Calculated properties

DSH gives the neutral Al vacancy (site 2 of 2) in BaAl4O7 [C2/c] (48-site supercell) a calculated HOMO-LUMO energy gap ΔEHL of 5.276 eV, a total spin magnetic moment of the cell of 3 μB and a largest atomic spin magnetic moment of 0.815 μB.
HSE06 gives In2AlP3(010) [Cm] (6.1 Å thick) a conduction band minimum below the vacuum level of 4.6 eV.
MACE-MPA-0 (machine-learned potential) gives Sm2CrMoO8 [I-4m2] a θD from the mean sound velocity of 345.8 K.
PET-OMat-S (machine-learned potential) predicts that Pt8Ga [I4/mmm] has an average volume per atom of 15 Å3/atom.